{"formula": "an antiparallel bilayer of SnS2 midway between AbC AcB and AbC BaC stacking", "case": "sites lettered from the bottom, anions in capitals, in an applied vertical field D/ε0, positive upward, atoms held fixed", "xc": "DFT-LDA", "remark": "not checked against measurements", "stacking energy with respect to AbC AcB at -2 V/nm [meV per unit cell]": 21.76, "stacking energy with respect to AbC AcB at -1 V/nm [meV per unit cell]": 21.95, "stacking energy with respect to AbC AcB at -0.4 V/nm [meV per unit cell]": 22.05, "stacking energy with respect to AbC AcB at 0 V/nm [meV per unit cell]": 22.12, "stacking energy with respect to AbC AcB at 0.4 V/nm [meV per unit cell]": 22.19, "stacking energy with respect to AbC AcB at 1 V/nm [meV per unit cell]": 22.28}